First-principles data

At the HSE06 level, the Na6MnO4 (11-20) surface in P6_3mc (top layer Na (out of NaO), then O (out of NaO) and Na, from the bulk band edges) shows a conduction band minimum below the vacuum level of 0.39 eV. At the HSE06 level, the SrYAgSe3 (010) surface in Cmcm (top layer Sr, then 2 Se, from the bulk band edges) shows a conduction band minimum below the vacuum level of 1.47 eV. According to r2SCAN, the paralstonite Ba0.5Ca0.5CO3 (11-22) surface (top layer O, then O, O and Ba3C2O4, from the bulk band edges) has a conduction band minimum below the vacuum level of 0.89 eV. At the r2SCAN level, the (01-12) surface of Ca4PdO6 in R-3c (ending in half a plane of Ca over O, from the bulk band edges) shows a conduction band minimum below the vacuum level of 1.27 eV. According to r2SCAN, the ordered Cd0.5Zn0.5SiAs2 (001) surface in I-4 (top layer a half-occupied layer of As, then ZnSi, from the bulk band edges) has a conduction band minimum below the vacuum level of 4.19 eV. At the HSE06 level, the Ag2Ti2P2S11 (001) surface in Pnma (top layer 3 S, then 2 Ti, from the bulk band edges) shows a conduction band minimum below the vacuum level of 4.52 eV. According to r2SCAN, the (100) surface of NbO2 in I41/a (ending in O over O and Nb, from the bulk band edges) has a conduction band minimum below the vacuum level of 4.67 eV. At the r2SCAN level, the Na3Ca2BiO6 (010) surface in Fddd (top layer O, then Na3Ca2BiO4, from the bulk band edges) shows a conduction band minimum below the vacuum level of 2.88 eV.